DFT results

Formula, System, Theory, Remark, Thermodynamic charge transition level ε(+1/0) referenced to the InAs valence band maximum [eV]
an As vacancy with added H near the interface of Al2O3 on In-terminated InAs(001), "2.0 Å into the InAs from interface 1, the upper cation-terminated (001) face of InAs against Al2O3", hybrid DFT (HSE06), one site in one model; a metastable level; includes a wider rearrangement of the stack; its depth differs with its charge; this method missed its lab check, 0.20
interstitial H near the HfO2–InAs(001) interface (In-terminated InAs), "1.3 Å into the InAs from interface 1, the upper cation-terminated (001) face of InAs against HfO2, bonded to 1 O at charge +1, bonded to 1 O at charge -1", HISS, one site in one model; one charge is only metastable; its depth differs with its charge; the same calculation in HSE06 missed its lab check, 2.71